Computed values

compound & space group & case & method & remark & total formation energy of the relaxed residual defects [eV] \\
\hline
antimony telluride (Sb₂Te₃) & - & Te primary knock-on atom (PKA), tetradymite structure, 3 bonded Sb neighbours, 140-atom simulation cell, 0 K, lattice from r2SCAN+rVV10, PKA velocity along [-1 0.34 0.66 -0.45], misaligned 100° from the nearest bond direction, straight-line closest approach 1.7 Å to the Te atom 3.5 Å downstream, single MD trajectory after a 17.2 eV recoil & RPBE on r2SCAN geometries & not checked against measurements & 2.59 \\
gallium antimonide (GaSb) & F-43m & Ga primary knock-on atom (PKA), 6.91 eV transferred to an atom coordinated to 4 Sb, single event, 144 atoms per cell, 0 K, initial momentum along [0.34 0.92 -1], 49° off the direction to a bonded atom, Ga lying 4.2 Å downrange at a lateral offset of 1.1 Å & RPBE on r2SCAN geometries & not checked against measurements & 3.14 \\